First-principles data

formula, symmetry, case, theory, result
MgTaBi, P4/nmm, -, r²SCAN, density 10.24 g/cm³; mean distance to the nearest neighbour 3.018 Å; lattice constant a 4.291 Å; lattice constant c 7.296 Å; mean distance from the Ta site to its 12 nearest neighbours 3.033 Å
Pd4Ag5, C2/m, -, r²SCAN, volume 16 Å³ per atom
ordered Ti₀.₇₅Hf₀.₂₅C, No. 65, "-3% equibiaxial strain in (001), other strain components zero", PET-OMat-S (machine-learned potential), "energy relative to the unstrained cell 37.54 meV/atom; mean in-plane stress, positive in tension -19.86 GPa"
Gd3MgCd12, P-6m2, -, r²SCAN, formation energy -0.2 eV per atom